Calculations on the (110) surface plane of La3NOS2 (space group C2/m, monoclinic) (film thickness 7.8 Å) with HSE06 yield a surface energy of 1.04 J/m².

With r²SCAN, we obtain for the (11-20) surface of MgHg2ZnTe4 (space group R3m) (11.3 Å film) a surface energy of 0.22 J/m².